Computed values

Ti₂VMoSe₈ [#25]
functional: r2SCAN+rVV10
density: 5.650 g/cm3
average nearest-neighbor distance ⟨dNN⟩: 2.530 Å
length of lattice vector a: 3.401 Å
lattice constant b: 12.79 Å
lattice parameter c: 5.907 Å
mean bond length between the Se site and its 3 nearest neighbours: 2.536 Å

HfTi₃SiC₂ [#63]
functional: r2SCAN
density: 6.634 g/cm3
average nearest-neighbor distance ⟨dNN⟩: 2.207 Å
length of lattice vector a: 3.181 Å
lattice constant b: 10.45 Å
lattice parameter c: 11.27 Å
first-shell ⟨d⟩ at the Ti site: 2.159 Å

Cu₂HgSiSe₂Te₂ [#39]
functional: r2SCAN
density: 6.267 g/cm3
average nearest-neighbor distance ⟨dNN⟩: 2.460 Å
length of lattice vector a: 8.424 Å
lattice constant b: 8.346 Å
lattice parameter c: 11.59 Å

ordered Zr₀.₇₅Ti₀.₂₅Sb [#156]
functional: r2SCAN
density: 6.951 g/cm3
average nearest-neighbor distance ⟨dNN⟩: 2.851 Å
length of lattice vector a: 4.082 Å
lattice parameter c: 13.39 Å
mean bond length between the Sb site and its 6 nearest neighbours: 2.892 Å

Mn2Fe3Pd2 [I4mm]
functional: PBEsol
density: 9.626 g/cm3
average nearest-neighbor distance ⟨dNN⟩: 2.458 Å
length of lattice vector a: 2.769 Å
lattice parameter c: 22.07 Å
mean bond length between the Pd site and its 12 nearest neighbours: 2.722 Å

ordered AgAl₀.₅In₀.₅STe [#5]
functional: HSE06
density: 5.112 g/cm3
average nearest-neighbor distance ⟨dNN⟩: 2.483 Å
length of lattice vector a: 8.715 Å
lattice constant b: 11.55 Å
lattice parameter c: 6.037 Å
β angle of the conventional unit cell: 133.6 degrees

InGa₂BP₄ [#44]
functional: HSE06
density: 4.204 g/cm3
average nearest-neighbor distance ⟨dNN⟩: 2.202 Å
length of lattice vector a: 7.514 Å
lattice constant b: 7.531 Å
lattice parameter c: 10.86 Å

NbRu4Al3 [Cmmm]
functional: r2SCAN
density: 8.623 g/cm3
average nearest-neighbor distance ⟨dNN⟩: 2.604 Å
length of lattice vector a: 6.049 Å
lattice constant b: 12.17 Å
lattice parameter c: 6.051 Å
mean bond length between the Nb site and its 8 nearest neighbours: 2.651 Å

GaAlP2 [R3m]
functional: r2SCAN
density: 3.236 g/cm3
average nearest-neighbor distance ⟨dNN⟩: 2.363 Å
length of lattice vector a: 3.862 Å
lattice parameter c: 37.82 Å
mean bond length between the P site and its 4 nearest neighbours: 2.365 Å

La₆GeAs₂ [#38]
functional: r2SCAN
density: 6.706 g/cm3
average nearest-neighbor distance ⟨dNN⟩: 3.156 Å
length of lattice vector a: 4.347 Å
lattice constant b: 14.44 Å
lattice parameter c: 8.332 Å
mean bond length between the As site and its 9 nearest neighbours: 3.244 Å

Y₅TiZn₆ [#71]
functional: r2SCAN
density: 5.786 g/cm3
average nearest-neighbor distance ⟨dNN⟩: 2.881 Å
length of lattice vector a: 4.938 Å
lattice constant b: 6.921 Å
lattice parameter c: 14.86 Å
mean bond length between the Ti site and its 8 nearest neighbours: 2.802 Å

In₃RbNa₂BiAs [#156]
functional: r2SCAN
density: 4.534 g/cm3
average nearest-neighbor distance ⟨dNN⟩: 3.054 Å
length of lattice vector a: 5.514 Å
lattice parameter c: 10.57 Å
mean bond length between the In site and its 11 nearest neighbours: 3.503 Å